crystal & space group & case & method & calculated smallest valence-to-conduction band gap at the same k-point [eV] & observed \\
\hline
RbAgCdTe2 & I-4m2 & - & GGA-PBEsol & 0.923 & - \\
monoclinic AlBN$_2$ & Pm & +2% strain along [100], no Poisson relaxation & DFT-LDA & 3.053 & - \\
monoclinic InGa$_3$P$_3$Sb & Pm & - & PBE0 & 1.253 & - \\
rock salt ZnO & Fm$\bar{3}$m & - & DFT-LDA & 2.662 & ZnO (P63mc): band gap 3.2 eV (300 K) \\